Simulation summary

At the r2SCAN+rVV10 level, Ag2 P1 Rb1 S4 (space group I-42m) shows an n-type DOS effective mass of 0.26 m_e, an effective density of states in the conduction band at room temperature of 3.4e+18 cm^-3, a spacing of the two lowest CBs of 1.95 eV, a valence-band hole effective mass of 0.60 m_e, a valence band DOS mass of 0.58 m_e and an effective density of states in the valence band at room temperature of 1.1e+19 cm^-3.
At the r2SCAN meta-GGA level, Pt2 Rh3 Y8 (space group Cmmm) shows a cell volume per atom of 24.7 Å3/atom.